Calculated properties

diamond (carbon), Br substitutional
functional: DFT (r2SCAN)
net atomic charge of Br from Bader analysis, defect charge state +3: 0.54 e
net atomic charge of Br from Bader analysis, defect charge state +2: 0.59 e
net atomic charge of Br from Bader analysis, defect charge state +1: 0.65 e
net atomic charge of Br from Bader analysis, defect charge state 0: 0.53 e
net atomic charge of Br from Bader analysis, defect charge state -1: 0.37 e

monoclinic HfO2 (space group P21/c), Br on O's site, on the 4e site with 3 Hf + 1 O neighbours at a mean 2.19 Å
functional: DFT (r2SCAN)
net atomic charge of Br from Bader analysis, defect charge state +1: -0.60 e

2H-molybdenum diselenide, substitutional Br on the Se site
functional: r2SCAN+rVV10
net atomic charge of Br from Bader analysis, defect charge state +1: -0.40 e
net atomic charge of Br from Bader analysis, defect charge state 0: -0.45 e
net atomic charge of Br from Bader analysis, defect charge state -1: -0.50 e

β-gallium oxide, substitutional Br on the O site, 4i Wyckoff site, 3 Ga neighbours, mean distance 1.91 Å
functional: DFT (r2SCAN)
net atomic charge of Br from Bader analysis, defect charge state +2: -0.29 e
net atomic charge of Br from Bader analysis, defect charge state +1: -0.54 e

germanium, Br substitutional
functional: DFT (r2SCAN)
remark: this charge state isn't settled
net atomic charge of Br from Bader analysis, defect charge state -2: -0.55 e

zinc oxide, substitutional Br on the O site
functional: DFT (r2SCAN)
net atomic charge of Br from Bader analysis, defect charge state +1: -0.54 e